compound, space group, case, method, result
rock-salt SnSe, Fm-3m, "P substituting for Se, 1 in 16", r²SCAN+rVV10, calculated highest occupied to lowest unoccupied eigenvalue gap 0.000 eV
La₂PSe, "C2/c, monoclinic", -, PBEsol, enthalpy of formation -1.87 eV atom⁻¹
TiNb₂Se₆, "C2/m, monoclinic", "atomically thin sheet, layer count 2", LDA, density of states within about 0.2 eV of the Fermi energy 0.603 states/eV per atom
Sc₂Y₃, "C2/c, monoclinic", "(001)-oriented surface, slab thickness = 8.3 Å", N12, E_vac − EF 2.91 eV
Al₃GaIn₃P₇, "R3m, rhombohedral", "tin-for-indium substitution (SnIn) (site 1 of 3), 1/9 substitution", SOGGA, calculated largest Eg near the Fermi energy 1.058 eV; calculated highest occupied to lowest unoccupied eigenvalue gap 0.000 eV
YNi2Ge, P63/mmc, "(10-10) surface, 10.5 Å film", SOGGA, E_vac − EF 3.45 eV
Co₄FeTa, "F4̄3m, cubic", "niobium-for-tantalum substitution (NbTa), 1/4 substitution", r2SCAN, density of states within about 0.4 eV of the Fermi energy 1.033 states/eV per atom; spin polarization near the Fermi level -56.43 %; total spin moment ms of the cell 34.53 μ_B; largest atomic spin magnetic moment 2.996 μ_B
Zn₂Cd₂SeTe₃, "P4̄m2, tetragonal", "gallium-for-cadmium substitution (GaCd), 1/8 substitution", HSE06, calculated largest Eg near the Fermi energy 1.220 eV; calculated highest occupied to lowest unoccupied eigenvalue gap 0.000 eV